Computed values

BePbSTe [R3m], -1.2% uniaxial strain along [11-20] by vdW-DF-cx (remark: doubtful) -> mean density of states in a window of roughly ±0.2 eV centred on E_F 0.261 states/eV per atom
La2TiVO6 [P4/mmm, no. 123] by DFT (PBEsol) -> mean density of states in a window of roughly ±0.2 eV centred on E_F 0.460 states/eV per atom, spin polarization P close to the Fermi level 22.56 %, highest spin moment of any atom 1.267 μB
lanthanum hexaboride [Pm-3m, no. 221], at 10 GPa by DFT (PBEsol) -> mean density of states in a window of roughly ±0.2 eV centred on E_F 0.118 states/eV per atom
GaAlAsBi [R3m, no. 160], +1% biaxial strain in the (11-20) plane by DFT (PBE) -> mean density of states in a window of roughly ±0.2 eV centred on E_F 0.102 states/eV per atom, elastic strain energy 1.509 meV/atom, average in-plane stress (tensile positive) 0.877 GPa
AgInSn [Imm2, no. 44] by SCAN -> mean density of states in a window of roughly ±0.2 eV centred on E_F 0.363 states/eV per atom, mean Fermi velocity ⟨v_F⟩ 11.70 10⁵ m/s
TiVCo2 [Pmm2, no. 25] by DFT (PBEsol) -> mean density of states in a window of roughly ±0.2 eV centred on E_F 1.249 states/eV per atom, mean Fermi velocity ⟨v_F⟩ 2.337 10⁵ m/s
NiAuSi4 [P4/mmm, no. 123] by DFT (PBE) -> mean density of states in a window of roughly ±0.2 eV centred on E_F 0.393 states/eV per atom
GeTaCSn [R3m, no. 160] by optB86b-vdW -> mean density of states in a window of roughly ±0.2 eV centred on E_F 0.434 states/eV per atom, mean Fermi velocity ⟨v_F⟩ 6.369 10⁵ m/s
Nd2CuO4-type La2PdO4 by AM05 -> mean density of states in a window of roughly ±0.2 eV centred on E_F 0.274 states/eV per atom
rock-salt zirconium(III) nitride, +1.2% biaxial strain in the (001) plane by WC -> mean density of states in a window of roughly ±0.2 eV centred on E_F 0.343 states/eV per atom, mean Fermi velocity ⟨v_F⟩ 9.872 10⁵ m/s
Hf4PtSi3 [Pm, no. 6], +4.5% biaxial strain in the (001) plane by DFT (PBEsol) -> mean density of states in a window of roughly ±0.2 eV centred on E_F 0.622 states/eV per atom
tantalum heminitride [P-3m1, no. 164] by DFT (PBEsol) -> mean density of states in a window of roughly ±0.2 eV centred on E_F 0.374 states/eV per atom, mean Fermi velocity ⟨v_F⟩ 6.566 10⁵ m/s
Cr3Si-type Nb3Rh by DFT (PBEsol) -> mean density of states in a window of roughly ±0.2 eV centred on E_F 0.770 states/eV per atom
TiNbCN [R3m] by revPBE -> mean density of states in a window of roughly ±0.2 eV centred on E_F 0.340 states/eV per atom, mean Fermi velocity ⟨v_F⟩ 6.355 10⁵ m/s
Ga2PCl [R-3m, no. 166] by AM05 -> mean density of states in a window of roughly ±0.2 eV centred on E_F 0.335 states/eV per atom
ferrous selenide, isolated sheet by DFT (r2SCAN) (remark: doubtful) -> mean density of states in a window of roughly ±0.2 eV centred on E_F 0.627 states/eV per atom